DFT results

In₃Al₃NP₅ (P3m1, trigonal), pressurized to 4.5 GPa by r2SCAN -> volume 20.3 Å³/atom
CsNa₂CuO₂ (I4/mmm, tetragonal) by SevenNet-l3i5 (machine-learned potential) -> volume 18.6 Å³/atom
ordered Cd₀.₅Hg₀.₅S₀.₅Te₀.₅ (R3m, rhombohedral) by HISS (remark: doubtful: the gap is so narrow that the bands may be inverted) -> mean electron mass 0.06 m_e
zincblende GaAs by r2SCAN -> mean lattice thermal conductivity at 300 K 43.97 W/(m K), mean lattice thermal conductivity at 300 K with a single isotope of each element 45.13 W/(m K); vs measured: thermal conductivity = 44 W/(m K) (zincblende, 298 K)
Ti3In (Fmmm) by r2SCAN -> volume 18.0 Å³/atom
ordered InSbTe₁.₅S₀.₅Se (Pm, monoclinic) by rVV10 -> energy of formation -0.14 eV/atom
Zr₂Pt₂GaSb (I4̄2d, tetragonal) by r2SCAN (remark: without LO-TO splitting) -> top optical phonon 236 cm-1
Hf5Ni3 (P4/mmm) by PBEsol -> volume 17.0 Å³/atom
Au₂ZnSiS₄ (Pmn2₁, orthorhombic) by PBEsol -> theoretical band gap 1.32 eV
Ru2O3 (C2/c), on the lattice of Nb2O3 by PBEsol -> mean distance to the nearest neighbour 2.022 Å, mean distance from the Ru site to its 6 nearest neighbours 2.117 Å
SnGePb (P3m1, trigonal) by PET-OMat-S (machine-learned potential) -> shear modulus (Hill average) 10.49 GPa, Young's modulus (Hill average) 28.53 GPa, elastic constant C11 45.04 GPa, elastic constant C12 26.75 GPa, elastic constant C13 27.43 GPa, elastic constant C33 51.29 GPa
MgTiTeO6 (P312) by r2SCAN+D3(BJ) (remark: without LO-TO splitting) -> top optical phonon 693 cm-1